{"compound": "Rh3Co2", "space_group": "Cmmm, #65", "method": "DFT-PBEsol", "net spin moment [μB per atom]": 0.9}
{"compound": "C6H10O6", "space_group": "C2, #5", "system": "pressurized to 6 GPa", "method": "DFT-r2SCAN", "directionally averaged hole effective mass (harmonic mean) [mₑ]": 1.869}
{"compound": "Nb2Ni", "space_group": "P4/nmm", "method": "DFT-HSE06", "N(E) within ~0.2 eV of EF [states/eV per atom]": 0.720}
{"compound": "monoclinic Ag2CO3", "system": "-1% strain applied along the [001] axis", "method": "evGW@r2SCAN", "computed minimum vertical band gap [eV]": 3.582}
{"compound": "Hf4InC2As", "space_group": "P-6m2, #187", "method": "MACE-MPA-0 (machine-learned potential)", "Hill-averaged shear modulus GH [GPa]": 85.12, "Hill Young's modulus EH [GPa]": 213.9, "elastic stiffness c11 [GPa]": 249.8, "elastic stiffness c12 [GPa]": 93.32, "elastic stiffness c13 [GPa]": 95.21, "elastic stiffness c33 [GPa]": 249.5}
{"compound": "Hg2Cd6S7Se", "space_group": "P3m1, #156", "system": "(11-20) in-plane biaxial strain of +2%", "method": "DFT-HSE06", "lattice strain perpendicular to the (11-20) planes [%]": -2.065}
{"compound": "Ca3LaTe4", "space_group": "Cmmm, #65", "method": "PET-OMAD-S (machine-learned potential)", "E_form [eV/atom]": -1.6}
{"compound": "PbRu2S6", "space_group": "P-31m, #162", "method": "DFT-r2SCAN", "atomic volume [Å³ per atom]": 19}
{"compound": "ordered Hg0.6Mg0.4Te", "space_group": "R-3m, #166", "method": "PET-OMAD-S (machine-learned potential)", "remark": "without LO-TO splitting", "highest-frequency Γ mode without LO–TO splitting [cm-1]": 191}
{"compound": "AgCd2AlS4", "space_group": "C2, #5", "method": "DFT-HSE06", "mass density [g/cm^3]": 4.332, "average nearest-neighbor distance [angstrom]": 2.373}
{"compound": "C14H26PdO6", "space_group": "P-1, #2", "method": "r2SCAN+rVV10", "E_form [eV/atom]": -0.4}
{"compound": "Fe2PdPtTe8", "space_group": "C2/m, #12", "system": "ε_biax = +2% in the (001) plane, all other strains zero", "method": "DFT-PBEsol", "N(E) within ~0.4 eV of EF [states/eV per atom]": 0.748, "DOS spin polarization near EF [%]": -42.00, "max. atomic spin moment ms [μ_B]": 1.113, "E_strain [meV/atom]": 6.603, "average in-plane stress (σxx + σyy)/2 (tensile > 0) [GPa]": 2.223}